Simulation summary

[r2SCAN+rVV10] La5Sb4S (R-3m): modulus of rigidity = 35 GPa, elastic modulus (E) = 88 GPa
[r2SCAN+U] MgNiGeO4 (Pnma): modulus of rigidity = 71 GPa, elastic modulus (E) = 180 GPa
[DFT (r2SCAN)] Cu2GaAlO4 (P-3m1): modulus of rigidity = 76 GPa, elastic modulus (E) = 200 GPa
[DFT (r2SCAN)] Ca3Rh4Ga4 (I-43m): modulus of rigidity = 37 GPa, elastic modulus (E) = 98 GPa